Simulation summary

With r2SCAN+rVV10, we obtain for HgBe3O4 (space group P1) a formation energy per atom of -2.33 eV/atom.

Calculations on Rb9Pt2C4I5 (space group C2/m) with r2SCAN+rVV10 yield a formation energy per atom of -0.88 eV/atom.

Calculations on Mn3RuGaSb5 (space group P6_3mc) with r2SCAN+rVV10 yield a formation energy per atom of -0.14 eV/atom.

Calculations on Al7C (space group R-3) (non-spin-polarized) with r²SCAN yield a formation energy per atom of 0.16 eV/atom.

Calculations on Ge2WSe7 (space group P1) with r2SCAN+rVV10 yield a formation energy per atom of -0.34 eV/atom.

Calculations on Cu2Zn3S4 (space group P4_12_12) with r2SCAN+rVV10 yield a formation energy per atom of -0.68 eV/atom.

With r²SCAN, we obtain for Y2Si5 (space group P-1) a formation energy per atom of -0.50 eV/atom.

Calculations on SrCuSF (space group P4/nmm) with r²SCAN yield a formation energy per atom of -2.31 eV/atom.